DFT results

| formula | case | functional | remark | EA (bulk band edge, mean of both faces) [eV] |
|---|---|---|---|---|
| slab model of the tetragonal Hf₀.₅Zr₀.₅O₂ (112) surface (P42/nmc, free-standing, 8 cation layers) | Miller indices referred to a 3.6 × 3.6 × 5.2 Å cell, alternating Hf and Zr planes, 1 O replaced by NH per 37 Å² cell on each surface | r²SCAN+rVV10 | not checked against measurements; it may have no barrier to the lower form; sensitive to the arrangement of H; only metastable; the k-mesh can miss a band edge | 1.78 |